At the PBEsol level, Cd substituting for Ag in AgCuIn4 (I422) (1 in 4) shows a unit-cell edge length a of 6.791 Å, a unit cell dimension c of 5.403 Å, a mean dopant–neighbour distance over the 10 closest atoms of 2.900 Å and a volumetric strain based on volume per atom of 1.429 %.
According to PBE, face-centered cubic Cu has a unit-cell edge length a of 3.636 Å. When it is measured, a = 3.615 Å (ccp).
At the PBE level, Mo substituting for Ru in Ru2RhCoAl4 (P4/mmm) (12.5% Mo) shows a unit-cell edge length a of 5.941 Å, a unit cell dimension c of 2.997 Å, a mean dopant–neighbour distance over the 8 closest atoms of 2.657 Å and a volumetric strain based on volume per atom of 1.136 %.
According to PBEsol, Sc3InN4 (P4/mmm) has a unit-cell edge length a of 3.191 Å and a unit cell dimension c of 9.088 Å.